[PBEsol] W [Im-3m, #229], silver replacing tungsten at the pure screw (1/2)⟨111⟩ dislocation, b = 1/2⟨111⟩, line direction ⟨111⟩, defect spacing of 8.2 Å along the line: distance from Ag to its nearest atom (at the core) = 2.7 Å, Löwdin charge of Ag (at the core) = 0.60 e, distance of its best site from the core's centre = 1.5 Å, excess Voronoi volume of its best site in the clean core = 3.4 %